First-principles data

cesium hydrosulfide [No. 87], Bi-on-S substitution (Bi_S), 1 out of 8 / r2SCAN / net spin magnetic moment per cell: 1 μ_B / largest local spin magnetic moment μ_spin: 0.393 μ_B
strontium stannate [No. 11], neutral interstitial H atom (H_i), 30 atoms/cell / PBEsol+D3(BJ) (remark: doubtful: the moment doesn't fit the electron count, so bands are partly filled on this k-mesh) / net spin magnetic moment per cell: 0.888 μ_B / largest local spin magnetic moment μ_spin: 0.281 μ_B
AtCoO6Pb [No. 149], neutral interstitial F atom (F_i), 27 atoms/cell / TASK / net spin magnetic moment per cell: 1 μ_B / largest local spin magnetic moment μ_spin: 0.338 μ_B
CdTe2Zn [No. 115], Mn-on-Zn substitution (Mn_Zn), 1 out of 8 / AM05 / net spin magnetic moment per cell: 4.998 μ_B / largest local spin magnetic moment μ_spin: 4.212 μ_B